Simulation summary

β-AgAlO₂ by r²SCAN → electron m* (∥ b) 0.34 mₑ, m_e* along c 0.39 mₑ, m_e* along a 0.47 mₑ
PuO(AsO₄) [C2/c] by r2SCAN shifted to the HSE06 gap → refractive index n (λ → ∞) 1.99, optical permittivity ε_opt 3.95, n at 589 nm 2.06, zero-frequency electronic birefringence Δn(0) 0.223, Δn(589 nm) 0.257, Abbe number V_d 16
manganese palladium copper antimonide (Mn₂PdCuSb₂) [R3m] by r²SCAN → DOS at E_F 0.19 per eV per atom
sodium lithium copper bromide (NaLi₂CuBr₄) [I-42m] by HSE06 → theoretical band gap 4.03 eV
C₁₈H₁₅NO₅ [Cc] by r2SCAN+rVV10 shifted to the HSE06 gap → refractive index n (λ → ∞) 1.71, optical permittivity ε_opt 2.93, n at 589 nm 1.75, zero-frequency electronic birefringence Δn(0) 0.202, Δn(589 nm) 0.227, Abbe number V_d 26
CaNi₄SbAs₂ [P4/mmm] by r²SCAN → mean atomic volume 16.2 A^3/atom
calcium zinc silicide (Ca₃ZnSi₂) [Pnma] by r²SCAN → ρλ product along the least favorable axis 203 ×10⁻¹⁶ Ω m²
Bi₂PoO₄Se [P4/mmm] by r²SCAN → ΔE_hull 27 meV/atom, energy of cohesion 3.61 eV atom⁻¹, mass per unit volume 9.58 g/cm^3, ΔH_f (incl. SOC) -0.837 eV atom⁻¹
KTlGeSe₃ [C2/m] by r2SCAN+rVV10 → ΔE_hull 0.0 meV/atom, energy of cohesion 3.30 eV atom⁻¹, mass per unit volume 5.09 g/cm^3, ΔH_f (incl. SOC) -0.700 eV atom⁻¹
Ti₆NbZn intermetallic [P4/mmm] by r²SCAN → L* value 78, colour parameter a* 2, CIELAB b* 4, CIELAB chroma C* 4
Y₂MoTe₃O₁₂ [Pnma] by r2SCAN+rVV10 → CBM effective mass 2.20 mₑ
Sc₅PtCu₄ intermetallic [P4/mmm] by r²SCAN → intraband plasma frequency 4.99 eV, rms Fermi velocity ⟨v_F²⟩^(1/2) 5.18 ×10⁵ m/s, interconnect figure of merit ρλ 10.6 ×10⁻¹⁶ Ω m², ħω_p,min 3.92 eV, maximum Drude plasma frequency 5.44 eV, ρ_0λ along the best axis 9.10 ×10⁻¹⁶ Ω m²
NbNiGa [F-43m] by r²SCAN → modulus of rigidity (G) 92.8 GPa, Young's modulus E 236 GPa, transverse contraction ratio 0.27, mass per unit volume 7.90 g/cm^3, K 171 GPa, universal anisotropy factor A_U 0.01
strontium manganese antimonide (SrMnSb₂) [P4/nmm] by r2SCAN + spin-orbit coupling → magnetic anisotropy constant K 0.48 MJ/m³, magnetocrystalline energy 0.33 meV per magnetic atom
lanthanum titanium oxide (La₄Ti₃O₁₂) [P-1] by r²SCAN → energy separation between the two highest valence bands 0.03 eV
perovskite-type LaRh₃B by r²SCAN → number of 2p electrons per boron atom in filled states 2.4, centroid of the occupied B 2p PDOS (E_F = 0) -4.11 eV